Computed values

GaIn4Se2Te3 [R-3m] was studied in PBEsol, where its VRH shear modulus G equals 19.55 GPa, its Young's modulus E in the Hill approximation equals 52.24 GPa, its single-crystal elastic constant C11 equals 79.02 GPa, its single-crystal elastic constant C12 equals 38.09 GPa, its single-crystal elastic constant C13 equals 42.65 GPa and its single-crystal elastic constant C33 equals 74.42 GPa.

Within MACE-MPA-0 (machine-learned potential), C7Hf2Ta5 [R-3m] is found to have a VRH shear modulus G of 225.8 GPa, a Young's modulus E in the Hill approximation of 559.5 GPa, a single-crystal elastic constant C11 of 643.2 GPa, a single-crystal elastic constant C12 of 198.6 GPa, a single-crystal elastic constant C13 of 223.1 GPa and a single-crystal elastic constant C33 of 636.3 GPa.